| Compound | Space group | Case | Method | Remark | ⁹¹Zr isotropic hyperfine coupling constant [MHz] |
|---|---|---|---|---|---|
| ordered Hf0.5Zr0.5O2 | Pc | aluminum-on-hafnium substitution next to a lanthanum-on-zirconium substitution, polar orthorhombic phase, Hf and Zr in alternate (001) planes, charge -1, spin 1/2, about C1 symmetry, nucleus: Zr with 7 O at 2.06 to 2.28 Å, 2.14 Å from the atom with the most spin | r2SCAN on HSE06 geometries | this charge is never the stable one; the isotropic part is numerically unsure by about 3 MHz; the isotropic part lacks core polarization; in a test radical the isotropic part was over 25% off the all-electron value | 11.6 |
| monoclinic zirconia | - | niobium-on-zirconium substitution, charge -1, spin 1, about C1 symmetry, nucleus: Zr with 7 O at 2.07 to 2.26 Å, 3.43 Å from the atom with the most spin | r2SCAN on HSE06 geometries | hardly checked against measurements for such a metal; the isotropic part is numerically unsure by about 3 MHz; the isotropic part lacks core polarization; in a test radical the isotropic part was over 25% off the all-electron value | -2.88 |